Calculated properties

r2SCAN run on SiC [F-43m, No. 216], zirconium at a substitutional silicon site at the extrinsic stacking fault on the (111) plane, net charge 0 e (remark: not checked against measurements) finished: E_seg at the site nearest the fault plane, negative for binding = -0.216 eV, change in fault energy per 1% of sites, estimated for a dilute random solid solution = -4.9 mJ/m²
PBEsol on r²SCAN geometries run on Ru [P6_3/mmc, No. 194], substitutional Ca on the Ru site at the maximum of the generalized stacking fault energy (GSFE) curve for 1/3[-12-10] slip on the (10-10) plane (remark: not checked against measurements) finished: E_seg at the site nearest the fault plane, negative for binding = -1.266 eV